Simulation summary

* parallel bilayer of PtS2 on GaS midway between AbbA BcA and AbbA CaB stacking, sites lettered from the bottom, anions in capitals, strained to a common lattice: DFT (LDA) (remark: not checked against measurements) stacking energy ΔE referenced to AbbA BcA 22.10 meV per unit cell, distance from the top atomic plane of the lower layer to the bottom atomic plane of the upper layer 3.002 Å, out-of-plane potential difference (top minus bottom, in vacuum) -167.6 mV